Computed values

| Compound | Space group | System | Functional | Doping-optimized n-type power factor at 300 K for a 10 fs scattering time [μW/(cm K²)] | p-type PF_max (300 K, τ = 10 fs) [μW/(cm K²)] |
|---|---|---|---|---|---|
| K3Cu3P2 | R-3m | temperature: 300, doping: 20 | a relaxation time of 10 fs in r2SCAN | 13.1 | 19.0 |
| trigonal Al2I3Br3 | P31m | temperature: 300, doping: 19 | a relaxation time of 10 fs in r2SCAN with spin-orbit coupling | 3.7 | 7.9 |